Calculated properties

Formula & Space group & Method & Remark & Excess enthalpy over a mechanical mixture of R-3m MgGe$_2$ and R-3m CdGe$_2$ [meV/atom] \\
\hline
rhombohedral Mg$_3$CdGe$_8$ & No. 166 & PBEsol+D3(BJ) & doubtful: it includes the strain energy of another functional's geometry & 5.203 \\